First-principles data

r2SCAN gives Ce3Hf2ZrP6 (space group #12) a calculated band gap of 0.00 eV. HSE06 gives Ba3PbBr8 (space group #139) a calculated band gap of 4.65 eV.